Calculated properties

gas-phase reaction Al(CH3)3 + HOSiH2OSiH2OH → Al(OSiH2OSiH2OH)(CH3)2 + CH4, second reactant: a molecular model of a pair of neighbouring silanols; surface modeled: silica by PBE0-D3(BJ)//ωB97X-D3(BJ) (remark: not checked against measurements; the new group bends back onto the metal, which a surface may not allow) → ΔH<sub>r</sub>(T = 298 K) -222.2 kJ mol⁻¹
addition reaction OsO<sub>4</sub> + SiH<sub>4</sub> → OsO<sub>3</sub>(SiH<sub>3</sub>)(OH) in the gas phase by PBE0-D3(BJ)//ωB97X-D3(BJ) (remark: not checked against measurements; a species has a lower, rearranged form) → ΔH<sub>r</sub>(T = 298 K) 12.1 kJ mol⁻¹
gas-phase oxidative addition Pt(acac)2 + SiH4 → PtH(SiH3)(acac)2, acac: acetylacetonate by PW6B95-D3(BJ)//ωB97X-D3(BJ) (remark: the same calculation in ωB97M-V missed its lab check on transition metals' reaction enthalpies) → ΔH<sub>r</sub>(T = 298 K) -22.7 kJ mol⁻¹
gas-phase reaction AlCl2(NHMe) → AlHCl2 + HN=CH2 by r2SCAN-D4//PBE0-D3(BJ) (remark: not checked against measurements) → 298 K reaction enthalpy 206.6 kJ mol⁻¹
the gas-phase protolysis SiF4 + HI → SiF3I + HF by ωB97M-V//ωB97X-D3(BJ) → ΔH<sub>r</sub>(T = 298 K) 81.3 kJ mol⁻¹, reaction Gibbs free energy (T = 100 °C, p = 1 bar) 77.0 kJ mol⁻¹, reaction Gibbs free energy (T = 200 °C, p = 1 bar) 75.8 kJ mol⁻¹, reaction Gibbs free energy (T = 300 °C, p = 1 bar) 74.4 kJ mol⁻¹, reaction Gibbs free energy (T = 400 °C, p = 1 bar) 73.0 kJ mol⁻¹
the gas-phase reaction MoO2Br2 + Si(OSiH3)3 → MoOBr2 + Si(O)(OSiH3)3, second reactant: a molecular model of an E′ centre, which is a threefold Si with an unpaired electron; surface modeled: silica by PBE0-D3(BJ)//ωB97X-D3(BJ) (remark: not checked against measurements; the pair has a much lower bound form, so the molecule may stay on the site instead) → ΔH<sub>r</sub>(T = 298 K) 88.2 kJ mol⁻¹
gas-phase reaction Rh(C2H4)2Cp → Rh(C2H4)Cp + C2H4 by ωB97M-V//PBE0-D3(BJ) in PySCF (remark: not checked against measurements) → ΔH<sub>r</sub>(T = 298 K) 158.1 kJ mol⁻¹
gas-phase reaction CHCCHCHCHO → CHCHCCH + HCO by PBE0-D3(BJ) (remark: not checked against measurements) → ΔH<sub>r</sub>(T = 298 K) 414.4 kJ mol⁻¹, entropy change on reaction at a temperature of 298 K and a pressure of 1 bar 183 J/(mol K)
the gas-phase reaction BiH2(NMe2) → BiH + HNMe2 by PBE0-D3(BJ) (remark: not checked against measurements; spin-orbit coupling is treated only roughly) → 298 K reaction enthalpy -18.3 kJ mol⁻¹, reaction entropy at a temperature of 298 K and a pressure of 1 bar 132 J/(mol K)
gas-phase reaction Si2H6 → SiH3SiH + H2 by optB88-vdW//PBE0-D3(BJ) (remark: not checked against measurements) → ΔH<sub>r</sub>(T = 298 K) 222.9 kJ mol⁻¹
the gas-phase reaction CoCp(CO)2 + H2O → Co(OH)(CO)2 + CpH by r2SCAN-D4//PBE0-D3(BJ) (remark: not checked against measurements; a ground state's spin is unsure) → 298 K reaction enthalpy 183.0 kJ mol⁻¹
vapor-phase abstraction reaction of In(CH<sub>3</sub>)<sub>3</sub> with hydrogen atoms producing In(CH<sub>2</sub>)(CH<sub>3</sub>)<sub>2</sub> and H<sub>2</sub> by r2SCAN-D4//ωB97X-D3(BJ) → ΔH<sub>r</sub>(T = 298 K) -27.2 kJ mol⁻¹
gas-phase oxidative addition Ru(cymene) + HI → RuH(cymene)I, cymene: p-cymene by PW6B95-D3(BJ)//ωB97X-D3(BJ) (ωB97X-V for some structures) (remark: the same calculation in ωB97M-V missed its lab check on transition metals' reaction enthalpies) → ΔH<sub>r</sub>(T = 298 K) -274.6 kJ mol⁻¹
Al(C<sub>2</sub>H<sub>5</sub>)<sub>3</sub> + OH → Al(CH<sub>3</sub>CH)(C<sub>2</sub>H<sub>5</sub>)<sub>2</sub> + H<sub>2</sub>O (abstraction, gas phase) by PW6B95-D3(BJ)//ωB97X-D3(BJ) → ΔH<sub>r</sub>(T = 298 K) -105.0 kJ mol⁻¹
the gas-phase abstraction Ni(dmap)2 + OH → Ni(CH3N(CH3)CH2CH(CH2)O)(dmap) + H2O, dmap: 1-dimethylamino-2-propoxide by r2SCAN-D4//ωB97X-D3(BJ) (remark: the same calculation in ωB97M-V missed its lab check on transition metals' reaction enthalpies) → ΔH<sub>r</sub>(T = 298 K) -71.2 kJ mol⁻¹
gas-phase reaction La(NEt2)3 + H2O → La(NEt2)2(OH) + HNEt2 by CCSD(T)//PBE0-D3(BJ) (remark: not checked against measurements) → 298 K reaction enthalpy -65.8 kJ mol⁻¹
gas-phase reaction Al(CH2CHCH2)(CH3)2 → AlH(CH3)2 + CH2CCH2 by rev-vdW-DF2//PBE0-D3(BJ) (remark: the same calculation in ωB97M-V missed its lab check) → ΔH<sub>r</sub>(T = 298 K) 162.0 kJ mol⁻¹
gas-phase reaction ZnMe(OtBu) → ZnMe(OH) + Me2C=CH2 by ωB97M(2)//PBE0-D3(BJ) (remark: not checked against measurements) → 298 K reaction enthalpy 61.0 kJ mol⁻¹
the gas-phase protolysis MoO2Cl2 + HI → MoO2ClI + HCl by PBE0-D3(BJ)//ωB97X-D3(BJ) (remark: the same calculation in ωB97M-V missed its lab check on transition metals' reaction enthalpies) → ΔH<sub>r</sub>(T = 298 K) -3.2 kJ mol⁻¹
gas-phase reaction HfCl3(OMe) → HfHCl3 + HCHO by ωB97M(2)//PBE0-D3(BJ) (remark: not checked against measurements) → 298 K reaction enthalpy 290.5 kJ mol⁻¹
gas-phase reaction Al(C2H5)2I → Al(C2H5)2 + I by ωB97M-V//PBE0-D3(BJ) (remark: not checked against measurements) → ΔH<sub>r</sub>(T = 298 K) 363.4 kJ mol⁻¹
gas-phase reaction WI6 + NH3 → WI5(NH2) + HI by ωB97M-V//PBE0-D3(BJ) (remark: not checked against measurements) → 298 K reaction enthalpy -19.9 kJ mol⁻¹, ΔG<sub>rxn</sub> at 298 K and 1 bar -28 kJ mol⁻¹, ΔG<sub>rxn</sub> at 500 K and 1 bar -34 kJ mol⁻¹, ΔG<sub>rxn</sub> at 700 K and 1 bar -42 kJ mol⁻¹
gas-phase reaction ZnBr2 + H2S → ZnBr(SH) + HBr by CCSD(T)//PBE0-D3(BJ) (remark: not checked against measurements) → 298 K reaction enthalpy 45.9 kJ mol⁻¹
gas-phase reaction Al(CH3)3 + Si(OH)(CH3)(OSiH3)2 → Al(OSi(CH3)(OSiH3)2)(CH3)2 + CH4, second reactant: a molecular model of a silanol beside a methyl; surface modeled: a low-k organosilicate by PW6B95-D3(BJ)//ωB97X-D3(BJ) (remark: not checked against measurements; the new group bends back onto the metal, which a surface may not allow) → ΔH<sub>r</sub>(T = 298 K) -188.0 kJ mol⁻¹
the gas-phase reaction Al(C2H5)2(dmap) → Al(CH3NCH2CH(CH3)O)(C2H5)2 + CH3, dmap: 1-dimethylamino-2-propoxide by PBE0-D3(BJ) (remark: not checked against measurements) → ΔH<sub>r</sub>(T = 298 K) 307.8 kJ mol⁻¹, entropy change on reaction at a temperature of 298 K and a pressure of 1 bar 195 J/(mol K)
gas-phase reaction Pb(OEt)4 → Pb(OH)(OEt)3 + C2H4 by r2SCAN-D4//PBE0-D3(BJ) (remark: not checked against measurements) → 298 K reaction enthalpy 68.0 kJ mol⁻¹
gas-phase reaction cyclo[CH(SiH3)CHCHCHCH] → cyclo[C(SiH3)CHCHCHCH] + H by ωB97M(2)//PBE0-D3(BJ) (remark: not checked against measurements) → ΔH<sub>r</sub>(T = 298 K) 353.7 kJ mol⁻¹
gas-phase reaction PF3 + NH3 → PF2(NH2) + HF by PBE0-D3(BJ) (remark: not checked against measurements) → 298 K reaction enthalpy 42.1 kJ mol⁻¹, reaction entropy at a temperature of 298 K and a pressure of 1 bar 8 J/(mol K)
gas-phase reaction Ta((CH3)3CN)(N(CH3)2)3 → Ta(CH3C(CH3)N)(N(CH3)2)3 + CH3 by PBE0-D3(BJ) (remark: not checked against measurements) → ΔH<sub>r</sub>(T = 298 K) 289.9 kJ mol⁻¹, entropy change on reaction at a temperature of 298 K and a pressure of 1 bar 201 J/(mol K)
gas-phase reaction Co(Me-amd)2 → CoH(Me-amd) + CH3NC(CH3)NCH2, Me-amd: N,N'-dimethylacetamidinate by ωB97M(2)//PBE0-D3(BJ) (remark: not checked against measurements; a ground state's spin is unsure) → ΔH<sub>r</sub>(T = 298 K) 268.3 kJ mol⁻¹
gas-phase reaction SiH3Cl → SiH2Cl + H by PBE0-D3(BJ) (remark: not checked against measurements) → ΔH<sub>r</sub>(T = 298 K) 363.7 kJ mol⁻¹, entropy change on reaction at a temperature of 298 K and a pressure of 1 bar 126 J/(mol K)
the gas-phase reaction SeMe2 + NH3 → SeMe(NH2) + CH4 by ωB97M(2)//PBE0-D3(BJ) (remark: not checked against measurements) → 298 K reaction enthalpy 29.4 kJ mol⁻¹